Calculated properties

formula; space group; method; result
BaSr2Al9; R-3m; DFT (r2SCAN); "optical absorption per unit volume of a small spherical particle in water between 400 and 700 nm 13 μm²/μm³; optical absorption per unit volume of a small spherical particle in water between 700 and 1350 nm 3.8 μm²/μm³"
Rb2AcBiSe4; P2/m, no. 10; r²SCAN+rVV10; energy separation ΔE to the next valence band 0.20 eV
TaNb2C3; C2/m, no. 12; DFT (r2SCAN); "free-carrier plasma energy without interband screening 6.83 eV; minimum Drude plasma frequency over polarization directions 6.51 eV; energy of the lowest plasmon mode 18.24 eV; −ε′/ε″ (633 nm) 0.49; solar absorptance of an opaque sample 35 %; daylight transmittance of a 10 nm film 44 %"
Sr3Au4Bi2; C2/m, no. 12; r²SCAN+rVV10; "L* value 78; a* (CIELAB colour) -6; CIELAB b* 1; CIELAB chroma C* 6"
La2PN; P2/c; DFT (r2SCAN); energy separation ΔE to the next valence band 0.00 eV
CuSn2TeS3; R-3m, no. 166; hybrid DFT (HSE06); "calculated smallest direct gap 1.00 eV; calculated energy gap including spin-orbit interaction 0.46 eV; calculated SOC-corrected minimum direct gap 0.96 eV"
Y3Mg2Pt3; P63/mcm, no. 193; DFT (r2SCAN); "Re εr at 633 nm wavelength -7.0; imaginary permittivity ε″ at 633 nm 16"
Mo2Fe5SiB2; P4/mbm, no. 127; DFT (r2SCAN); "4d orbital population per Mo atom (occupied states) 5.2; DOS-weighted average of E − EF over occupied Mo 4d states -3.12 eV; 3d orbital population per Fe atom (occupied states) 6.9; DOS-weighted average of E − EF over occupied Fe 3d states -2.44 eV; 3p orbital population per Si atom (occupied states) 2.9; DOS-weighted average of E − EF over occupied Si 3p states -4.86 eV"
SrBi(CO3)2; C2/c; DFT (r2SCAN); total magnetic moment per atom 0.00 μ_B/atom
FeAlTeO6; P-31c; r²SCAN+U; "energy above the ground-state hull 70 meV atom⁻¹; density 5.52 g/cm³; E_form (SOC) -1.915 eV/atom"
MgRuIr2Ga4; R-3m, no. 166; DFT (r2SCAN); "L* value 78; a* (CIELAB colour) 3; CIELAB b* 5; CIELAB chroma C* 6"
Sr5Ga2Bi6; Pbam, no. 55; r²SCAN+rVV10; "nearest-neighbour bond length d(Ga–Bi) 2.80 angstrom; nearest-neighbour bond length d(Sr–Bi) 3.33 angstrom"